With MACE-MPA-0 (machine-learned potential), we obtain for OSc₂ in P4/nmm a volume of 15.6 Å³ per atom.